hybrid DFT (HSE06) run on Cl-decorated V_O near the interface between Al2O3 and cation-terminated In0.5Ga0.5As(001), depth 0.1 Å in In0.5Ga0.5As from interface 1, upper cation-terminated In0.5Ga0.5As(001)/Al2O3 interface (remark: one site in one model; includes a wider rearrangement of the stack; its depth differs with its charge; not checked against measurements) finished: binding energy (positive if bound) relative to a free Cl atom (charge 0 before and after) = 1.62 eV, binding energy (positive if bound) relative to a free Cl atom (charge -1 before and after) = 4.36 eV
DFT (r2SCAN) run on Cl added to a regular Si-Si bond near the interface of SiO2 on Si-strained Si0.75Ge0.25(001), at a depth of 1.6 Å in the Si0.75Ge0.25 from interface 1 (remark: one site in one model; the passivant doesn't stay bonded at the defect; the defect moves or rebonds away from this site; its depth differs with its charge; not checked against measurements) finished: binding energy (positive if bound) relative to a free Cl atom (charge +1 before and after) = 2.91 eV, binding energy (positive if bound) relative to a free Cl atom (charge 0 before and after) = 1.78 eV, binding energy (positive if bound) relative to a free Cl atom (Fermi level at the VBM of Si0.75Ge0.25) = 1.78 eV
HISS run on V_O + Cl near the interface of a-HfO2 on a-SiO2, in the amorphous HfO2, 5.5 Å away from interface 1 (remark: one site in one model; a lower structure may be missing; includes a wider rearrangement of the stack; not checked against measurements) finished: binding energy (positive if bound) relative to a free Cl atom (Fermi level at the VBM of amorphous HfO2) = 2.42 eV
hybrid DFT (HSE06) run on •C≡Si3 center with Cl added close to the interface of Al2O3 with (0001)-oriented 4H-SiC, 1.0 Å deep in 4H-SiC, interface 2, C-face (000-1) 4H-SiC/Al2O3 (remark: one site in one model; the site was built around H, so may be tight; a lower structure may be missing; includes a wider rearrangement of the stack; not checked against measurements) finished: binding energy (positive if bound) relative to a free Cl atom (charge 0 before and after) = 2.41 eV, binding energy (positive if bound) relative to a free Cl atom (Fermi level at the VBM of 4H-SiC) = 2.41 eV
hybrid DFT (HSE06) run on a Ge dangling bond (backed by three Ge) with added Cl near the interface of GeO2 on Ge(001), 0.8 Å into the Ge from interface 1 (remark: one site in one model; the site was built around H, so may be tight; a lower structure may be missing; not checked against measurements) finished: binding energy (positive if bound) relative to a free Cl atom (charge 0 before and after) = 2.74 eV, binding energy (positive if bound) relative to a free Cl atom (Fermi level at the VBM of Ge) = 2.74 eV, binding energy (positive if bound) relative to a free Cl atom (Fermi level at mid-gap of Ge) = 2.47 eV, binding energy (positive if bound) relative to a free Cl atom (Fermi level at the CBM of Ge) = 2.14 eV